First-principles data

Q: What does r²SCAN+rVV10 give for Na3La2ScSe6 (space group C2/m)?
A: The energy above the convex hull is 24 meV atom⁻¹, the cohesive energy per atom is 4.62 eV atom⁻¹ and the density ρ is 4.56 g/cm3.

Q: What does r²SCAN+rVV10 give for PdSe6I2 (space group P-1)?
A: The energy above the convex hull is 3 meV atom⁻¹, the cohesive energy per atom is 2.72 eV atom⁻¹, the density ρ is 5.37 g/cm3 and the ΔH_f (incl. SOC) is -0.103 eV atom⁻¹.